DFT results

Task: estimate the PBEsol result for ordered Mg0.25Hg0.75S [I-42m].
Answer: enthalpy of formation -0.48 eV/atom

Q: What does PBEsol give for PbAg2S2Te [Imm2]?
A: The bulk elastic modulus is 52 GPa.

Task: estimate the LDA result for Zr2S [P63/mmc].
Answer: mean atomic volume 19.2 Å³ per atom

Q: What does HSE06 give for MnCoAl [P4/nmm] (remark: doubtful)?
A: The enthalpy of formation is -0.20 eV/atom.

Q: What does r2SCAN give for ordered Mg0.4Cd0.2Zn0.4S [R3m]?
A: The minimum optical phonon frequency ω_min at the Γ point (imaginary modes negative) is 34.07 1/cm.

Q: What does LDA give for CrNi2Ag [P4/mmm]?
A: The mean atomic volume is 11.7 Å³ per atom.

Task: estimate the Stillinger-Weber (force field) result for β-GaN (-1.6% biaxial strain in the (001) plane).
Answer: total energy per atom referenced to zero strain 6.117 meV atom⁻¹ and average in-plane normal stress (+ tensile, − compressive) -5.401 GPa

Q: What does HSE06 give for RhGeO4 [Cmmm] (-1% uniaxial strain along [010]) (remark: without LO-TO splitting)?
A: The highest-frequency Γ mode without LO–TO splitting is 860 1/cm.

Task: estimate the PBEsol result for GaZn2PN4 [I-4].
Answer: direction-averaged hole mass mh (harmonic mean) 0.998 m0, isotropic shear modulus μ (Hill approximation) 104.3 GPa, isotropic Young's modulus in the Voigt–Reuss–Hill (VRH) scheme 266.0 GPa, elastic tensor component C11 288.3 GPa and elastic tensor component C12 142.8 GPa

Q: What does PBEsol give for ordered In0.5Al0.5S0.5Te0.5 [Pm] (+0.5% biaxial strain in the (001) plane)?
A: The ε(0) is 20.5.

Task: estimate the MACE-MPA-0 (machine-learned potential) result for ZrNiO3 [R-3] (+1.5% biaxial strain in the (10-10) plane).
Answer: total energy per atom referenced to zero strain 3.761 meV atom⁻¹ and average in-plane normal stress (+ tensile, − compressive) 3.325 GPa

Q: What does EV93 give for ordered In0.8Ga0.2P0.2As0.8 [R3m] (remark: doubtful: the gap is so narrow that the bands may be inverted)?
A: The electron effective mass is 0.03 m0.